First-principles data

crystal, symmetry, case, theory, remark, result
Br6 Sr1 Th1, Pmma, "ultrathin sheet, 2 layers", rev-vdW-DF2, -, conduction band minimum below the vacuum level 4.35 eV
HfSi2O6, C2/c, "neutral Si-on-Hf antisite, 36-atom cell, from the pure elements", r2SCAN+rVV10, -, E_form 4.49 eV
Au1 Nb1 Ti1, P4/nmm, "neutral Nb antisite on the Ti site, 24-atom cell", r2SCAN meta-GGA, -, D(E) averaged from about 0.4 eV below to about 0.4 eV above E_F 0.848 states/eV per atom
Au7 In3, P-3c1, "Hg dopant on an Au site (next to 7 Au and 3 In), 1 in 42", DFT (PBEsol), -, D(E) averaged from about 0.4 eV below to about 0.4 eV above E_F 0.242 states/eV per atom
Br1 F1 Sn1, P2_1/m, "ultrathin sheet, 1 layer", TPSS, -, conduction band minimum below the vacuum level 2.75 eV
Al4 S3 Se1 Te2, Cm, -, DFT (PBEsol), -, volume per atom 25.6 Å^3/atom
Al1 O6 Ta2, P4_2/mnm, "(001) facet, 13.4 Å film", r2SCAN meta-GGA, -, E_vac − E_F 4.82 eV
Nb4 Si1 Zn1, P4/mcc, "neutral vacant Si site, 24-atom cell, from the pure elements", DFT (PBEsol), -, E_form 3.81 eV
S3 Se1 Sn2 Sr2, Cm, -, r2SCAN-L, -, calculated band-gap energy 0.50 eV
ordered NbAs0.25P0.75, Cm, -, r2SCAN+D3(BJ)+SOC, -, D(E) averaged from about 0.4 eV below to about 0.4 eV above E_F 0.241 states/eV per atom
LiLaGe2, Pnma, "(001) surface, 5.4 Å film", r2SCAN meta-GGA, -, γ_surf 0.96 J/m²
Al2 Ge1 La8, C2/m, "(001) facet, 20.1 Å film", HSE06 hybrid DFT, -, D(E) averaged from about 0.2 eV below to about 0.2 eV above E_F 0.690 states/eV per atom
Mo10 Ta2 Ti1 W3, Pmmm, -, MS1, doubtful: it includes the strain energy of another functional's geometry, mixing enthalpy with respect to P42/mmc TaW2Mo5 and P42/mmc TaTi2Mo5 -28.62 meV/atom
Hf2 N6 Sc3 Zr1, C2/m, "neutral vacant Sc site (site 1 of 2), 36-atom cell", HSE06 hybrid DFT, -, D(E) averaged from about 0.4 eV below to about 0.4 eV above E_F 0.173 states/eV per atom
ordered GeSe0.25Te0.75, Cm, "Sb dopant on a Te site (site 2 of 2), 1 in 9", DFT (PBEsol), -, calculated gap between the highest occupied and lowest unoccupied levels 0.000 eV
V4Au2CN, P-3m1, "B substituting for C, 1 in 4", r2SCAN meta-GGA, -, ΔE_sub 0.90 eV